[DFT (r2SCAN)] BeMnO2 [I-42d], on the lattice of BeCdO2: bulk modulus B = 112 GPa